Simulation summary

1. ZnGaAl(0001) (R3̄m), 13.8 Å thick film: PET-OMAD-S (machine-learned potential) surface energy σ 0.6 J m-2
2. NaFeAs, (100) thin film, slab thickness of about 8 Å, indexed in the ordered cell, As atoms nearest the surface replaced with Ga: PBE total magnetic moment per atom 0.7 μ_B/atom
3. GaAl₅As₆ (Pmm2): MS2 calculated width of the largest electronic gap close to EF 1.730 eV, calculated E_gap (HOMO-LUMO) 1.730 eV
4. Nd2SbO2 (I4/mmm), (101) surface, 3.8 Å film: PBE workfunction 3.5 eV
5. Fe₂Co₃Ni₃ (P4mm), Zn incorporated on the Ni sublattice (next to 4 Co, 4 Fe and 4 Ni), Zn doping level: 16.7%: PBEsol lattice parameter a 3.529 Å, unit cell dimension c 6.884 Å, average distance from the dopant site to its 12 nearest neighbors 2.493 Å, volume change per atom 1.342 %
6. BiSbTe₃ (R3m), two-dimensional (2D) nanosheet, 3 ML: PBE+D3(BJ) average electron effective mass 0.09 mₑ
7. NbSnSe₂Te₂ (P2/m): PBE+D3(BJ) lattice parameter a 6.118 Å, cell parameter along the b axis 3.675 Å, unit cell dimension c 7.057 Å, density 6.539 g/cm³, average nearest-neighbor distance 2.686 Å, cell angle beta (conventional cell) 90.20 deg
8. SnPtS4 (P-3m1), Sb substituting for Sn, under +2% of biaxial strain in the (0001) plane, 1 in 4: optB88-vdW substitutional energy 1.0 eV